First-principles data

Within PBE, Cs₂FI (R3̄m) (at p = 6 GPa) is found to have a unit-cell parameter a of 4.307 Å, a length of lattice vector c of 24.14 Å, a density of 5.288 g cm⁻³, an avg. NN distance rNN of 3.064 Å, a smallest first-neighbour distance of cesium of 2.905 Å and a largest Cs–ligand distance in the first coordination shell of 2.905 Å.